DFT results

r2SCAN+rVV10 gives the reaction HCl(g) → HCl(surface, split or whole) on rearranged NH2/NH-terminated amorphous Si3N4 after adsorption of 3.4 HCl/nm² (1.16 nm^2 surface supercell) (remark: not checked against measurements; a rebuilt layer, which a real surface needn't reach; its edge-sharing tetrahedra may be unusually reactive; one patch of a glass that a learned potential made) a mean ΔE_rxn from zero up to this coverage of -1.69 eV and a coverage-averaged reaction energy, 1.7 nm⁻² → this coverage of -1.50 eV.
RPA@PBEsol//r2SCAN+rVV10 gives the reaction OH(surface) + HF(g) → F(surface) + H2O(g) on amorphous HfO2 with an initial OH coverage of 6.7 nm⁻², after substitution of 0.8 OH/nm² by F (1.20 nm^2 surface supercell) (remark: not checked against measurements; one patch of a glass that a learned potential made) a mean ΔE_rxn from zero up to this coverage of -0.72 eV.
rev-vdW-DF2//r2SCAN+rVV10 gives the reaction 1/2 Br2(g) → Br(surface) on initially bare Cu(111), after adsorbing 1.5 Br per nm² (0.66 nm² cell) (remark: r2SCAN+rVV10 missed its lab check) a mean ΔE_rxn from zero up to this coverage of -1.79 eV.
r2SCAN+rVV10 predicts that the reaction 1/2 Br2(g) → Br(surface) on Br adsorbed on clean Al(110), coverage 8.9 nm⁻² (0.90 nm^2 surface supercell) (remark: this method missed its lab check; a rebuilt layer, which a real surface needn't reach) has a mean ΔE_rxn from zero up to this coverage of -2.07 eV and a coverage-averaged reaction energy, 6.7 nm⁻² → this coverage of -1.83 eV.
HSE06//r2SCAN+rVV10 gives the reaction Cl(g) → Cl(surface) on initially bare Si(100), with buckled dimers (p(2×2)), after adsorbing 1.7 Cl per nm² (1.18 nm² cell) (remark: r2SCAN+rVV10 missed its lab check on metals) a mean ΔE_rxn from zero up to this coverage of -3.98 eV.
HSE06//r2SCAN+rVV10 predicts that the reaction HF(g) → HF(surface, split or whole) on AlN(0001) surface precovered with 3/4 ML NH2 and 1/4 ML NH3 atop Al, with 4.0 HF per nm² then adsorbed (1.00 nm^2 surface supercell) (remark: not checked against measurements; the polar slab has an unscreened field) has a mean ΔE_rxn from zero up to this coverage of -1.65 eV and a coverage-averaged reaction energy, 2.0 nm⁻² → this coverage of -1.72 eV.
rev-vdW-DF2//r2SCAN+rVV10 gives the reaction 1/2 F2(g) → F(surface) on Mo(110) with 7.2 × 10¹⁴ F atoms/cm² adsorbed onto its 0.5 ML (2×1) phase of threefold-hollow O (1.12 nm^2 surface supercell) (remark: r2SCAN+rVV10 missed its lab check; a rebuilt layer, which a real surface needn't reach) a mean ΔE_rxn from zero up to this coverage of -3.72 eV and a coverage-averaged reaction energy, 3.6 nm⁻² → this coverage of -3.64 eV.
rev-vdW-DF2//r2SCAN+rVV10 gives the reaction H(surface) + 1/2 F2(g) → F(surface) + 1/2 H2(g) on Si0.5Ge0.5(100)-(2×1) with one H per dimer atom, after F substitution of 1.6 H per nm² (1.23 nm^2 surface supercell) (remark: r2SCAN+rVV10 missed its lab check on metals; one random arrangement of the alloy) a mean ΔE_rxn from zero up to this coverage of -3.71 eV.